DFT results

When the (10-10) facet of Ta2ZrC3 (#164) (8.3 Å thick film) is calculated with WC, the density of states within about 0.2 eV of the Fermi energy is 0.337 states/eV per atom.

When Ru3W (#194) is calculated with DFT (PBEsol), the density of states within about 0.2 eV of the Fermi energy is 1.019 states/eV per atom.

We ran DFT-LDA on the (001) facet of cubic ZrN (6.9 Å thick film) and found that its density of states within about 0.2 eV of the Fermi energy is 0.307 states/eV per atom.

When a freestanding sheet of ReMo4S10 (#8) (1L) is calculated with r2SCAN meta-GGA, the density of states within about 0.2 eV of the Fermi energy is 0.318 states/eV per atom.

When TiCu2Al (P4mm) is calculated with DFT (PBEsol), the density of states within about 0.2 eV of the Fermi energy is 0.647 states/eV per atom and the average band velocity magnitude at E_F is 3.597 10⁵ m/s.

When the (110) facet of MoGeSi (#107) (11.5 Å thick film) is calculated with rSCAN, the density of states within about 0.2 eV of the Fermi energy is 0.459 states/eV per atom.

We ran r2SCAN meta-GGA on the (11-20) facet of NiCoFe (#156) (3.7 Å thick film) and found that its density of states within about 0.2 eV of the Fermi energy is 0.821 states/eV per atom, its DOS spin polarization near E_F is -62.12 % and its maximum site-projected spin moment is 3.104 Bohr magnetons.

We ran r2SCAN meta-GGA on the (11-20) facet of NbZrN2 (#187) (4.6 Å thick film) and found that its density of states within about 0.2 eV of the Fermi energy is 0.711 states/eV per atom.

We ran DFT (PBEsol) on a (110) surface slab of GaCo (~12 Å thick, outermost Ga replaced by Al) and found that its density of states within about 0.2 eV of the Fermi energy is 0.604 states/eV per atom.

We ran revPBE on the (111) surface of Al3Ag (Pm-3m) (11.6 Å film) and found that its density of states within about 0.2 eV of the Fermi energy is 0.424 states/eV per atom.

We ran DFT (PBE) on the (110) surface of TiCoCuAl (P4mm) (7.9 Å film) and found that its density of states within about 0.2 eV of the Fermi energy is 0.715 states/eV per atom.

When a (10-10) film of BaMg2 (about 11 Å thick, with Cd for the outermost Mg) is calculated with DFT (PBEsol), the density of states within about 0.2 eV of the Fermi energy is 0.932 states/eV per atom.

When the (110) surface of W (Im-3m) (9.0 Å film) is calculated with DFT (PBEsol), the density of states within about 0.2 eV of the Fermi energy is 0.701 states/eV per atom.

When the (11-20) facet of NiFeTe2 (#164) (7.8 Å thick film) is calculated with DFT (PBEsol) (remark: doubtful), the density of states within about 0.2 eV of the Fermi energy is 0.856 states/eV per atom.

When the (11-20) surface of KAgIn2Se2 (P-3m1) (6.1 Å film) is calculated with DFT (PBE) (remark: doubtful), the density of states within about 0.2 eV of the Fermi energy is 0.288 states/eV per atom.

We ran rSCAN on a (110) surface slab of Al2CuIr (thickness ≈ 8 Å) and found that its density of states within about 0.2 eV of the Fermi energy is 0.396 states/eV per atom.